According to r²SCAN, Cu₃ZnF₇ (R3m, #160) has a fractional change in magnetic moment per fractional change in volume of -0.02 and a bulk modulus under hydrostatic loading of 62.6 GPa. According to r²SCAN+rVV10 shifted to the HSE06 gap, C₁₀H₁₀Br₂O₆ (Cc, #9) has a principal index of refraction at λ = 589 nm with vibration direction 4° from c of 1.67, a refractive index (589 nm, nearly ⊥ bc plane) of 1.74 and a real part of the refractive index for E ∥ b at 589 nm of 1.89.